DFT results

r2SCAN predicts that hexagonal strontium digallide (P6/mmm, no. 191) has a net spin moment of 0.00 μB/atom.
r²SCAN+rVV10 gives tetragonal Bi₂CaS₄ (I4̄2d, no. 122) a net spin moment of 0.00 μB/atom.
r2SCAN gives triclinic Fe₂CuNaSe₃S (P1, no. 1) a net spin moment of 0.00 μB/atom.
r2SCAN gives Ca3Ti2O7 (I4/mmm) a net spin moment of 0.00 μB/atom.
r2SCAN gives cubic silica (I4₁32, no. 214) a net spin moment of 0.00 μB/atom.
r2SCAN predicts that tetragonal Cu₆Sr₂P₅ (I4/mmm, no. 139) has a net spin moment of 0.00 μB/atom.
PBE+D3 gives orthorhombic phosphorus tribromide (Pnma, no. 62) a net spin moment of 0.00 μB/atom.
r2SCAN gives ThIr2B3 (P6/mmm) a net spin moment of 0.00 μB/atom.
r²SCAN0 predicts that tetragonal cesium tetrafluoroborate (I4₁/amd, no. 141) has a net spin moment of 0.00 μB/atom.
r2SCAN gives hexagonal Be₂ScGdSi₂ (P6̄m2, no. 187) a net spin moment of 1.27 μB/atom.
r²SCAN+U gives cubic Ar₂SrMoF₆ (Fm3̄m, no. 225) (remark: the magnetic order is undecided) a net spin moment of 0.00 μB/atom.
PBE predicts that Dy2Se3 (Pnma) (remark: 4f moments left out) has a net spin moment of 0.00 μB/atom.
r2SCAN gives orthorhombic BiRhSm (Pnma, no. 62) (remark: 4f moments left out) a net spin moment of 0.00 μB/atom.
r²SCAN+rVV10 predicts that KTaCl6 (C2/c) has a net spin moment of 0.00 μB/atom.
r²SCAN+U gives triclinic Mg₂CrP₂O₈ (P1̄, no. 2) a net spin moment of 0.00 μB/atom.
r²SCAN+D4 gives C2N3Cl3 (Cmc21) a net spin moment of 0.00 μB/atom.